Simulation summary

ordered Zr0.75Ti0.25Fe2 (No. 160); r2SCAN; density 7.32 g/cm³; energy above competing phases 2 meV/atom; cohesive energy 5.13 eV/atom; states at Fermi level 0.61 per eV per atom
AgCu8 (No. 71); r2SCAN; density 9.37 g/cm³; energy above competing phases 45 meV/atom; cohesive energy 3.74 eV/atom; states at Fermi level 0.28 per eV per atom
MnNi2Te3 (No. 194); r2SCAN; density 7.43 g/cm³; energy above competing phases 82 meV/atom; cohesive energy 3.48 eV/atom; states at Fermi level 0.40 per eV per atom
RuLa4 (No. 141); r2SCAN; density 6.30 g/cm³; energy above competing phases -44 meV/atom; cohesive energy 4.65 eV/atom; states at Fermi level 1.03 per eV per atom
Ti3Ba4O10 (No. 42); r2SCAN+rVV10; density 6.04 g/cm³; energy above competing phases 0 meV/atom; cohesive energy 6.50 eV/atom
Cu2Li (No. 227); r2SCAN; density 5.57 g/cm³; energy above competing phases -13 meV/atom; cohesive energy 3.16 eV/atom; states at Fermi level 0.32 per eV per atom
MgTeF6 (No. 148); r2SCAN; density 3.86 g/cm³; energy above competing phases 101 meV/atom; cohesive energy 3.89 eV/atom
CoMoP (No. 62); r2SCAN; density 8.61 g/cm³; energy above competing phases -84 meV/atom; cohesive energy 5.14 eV/atom; states at Fermi level 0.36 per eV per atom
YAB (yttrium aluminum borate); r2SCAN; density 3.74 g/cm³; energy above competing phases -19 meV/atom; cohesive energy 6.77 eV/atom [experiment: density 3.72 g/cm³ (huntite type, single crystal)]
Gd4CaO7 (No. 2); r2SCAN; density 7.23 g/cm³; energy above competing phases 38 meV/atom; cohesive energy 6.77 eV/atom
Sb2O5 (antimony(V) oxide) (No. 15); r2SCAN; density 6.65 g/cm³; cohesive energy 4.17 eV/atom [experiment: density 6.7 g/cm³, cohesive energy 4.2 eV per atom]
orthorhombic BeSiN2 (Pna21); r2SCAN; density 3.24 g/cm³; energy above competing phases -143 meV/atom; cohesive energy 5.91 eV/atom [experiment: density 3.24 g/cm³ (298 K, X-ray)]
NH4HCO2 (No. 7); r2SCAN+rVV10; density 1.39 g/cm³; energy above competing phases 56 meV/atom; cohesive energy 4.07 eV/atom
OsSi2 (osmium disilicide) (No. 64); r2SCAN; density 9.66 g/cm³; energy above competing phases -105 meV/atom; cohesive energy 6.27 eV/atom [experiment: density 9.66 g/cm³ (orthorhombic)]
ordered VW0.5Mo0.5 (No. 225); r2SCAN; density 11.04 g/cm³; energy above competing phases 10 meV/atom; cohesive energy 5.84 eV/atom; states at Fermi level 0.72 per eV per atom
NbLi5O5 (No. 12); r2SCAN; density 3.24 g/cm³; energy above competing phases 10 meV/atom; cohesive energy 5.03 eV/atom
WRh8 (I4/mmm); r2SCAN; density 13.36 g/cm³; energy above competing phases -15 meV/atom; cohesive energy 5.87 eV/atom; states at Fermi level 0.96 per eV per atom
CoFeB2 (No. 11); r2SCAN; density 7.25 g/cm³; energy above competing phases 39 meV/atom; cohesive energy 5.66 eV/atom; states at Fermi level 0.46 per eV per atom
Al5Si (Cmmm); r2SCAN; density 2.91 g/cm³; energy above competing phases 96 meV/atom; cohesive energy 3.68 eV/atom; states at Fermi level 0.36 per eV per atom
RbScO2 (P63/mmc); r2SCAN; density 4.61 g/cm³; energy above competing phases -27 meV/atom; cohesive energy 5.55 eV/atom
Ir8Fe3 (No. 12); r2SCAN; density 18.77 g/cm³; energy above competing phases 27 meV/atom; cohesive energy 6.55 eV/atom; states at Fermi level 0.68 per eV per atom
PbTe (P63/mmc); r2SCAN+rVV10; density 7.98 g/cm³; energy above competing phases 43 meV/atom; cohesive energy 3.23 eV/atom [experiment: PbTe (Fm-3m): cohesive energy 465 kJ/mol (heats of formation); PbTe (altaite, Fm-3m): density 8.2459 g/cm³ (298 K, X-ray)]
GaV3C2 (No. 194); PBEsol; density 6.42 g/cm³; energy above competing phases -1 meV/atom; states at Fermi level 0.55 per eV per atom
MnLaSrSbO6 (No. 7); r2SCAN; density 6.28 g/cm³; energy above competing phases 32 meV/atom; cohesive energy 5.50 eV/atom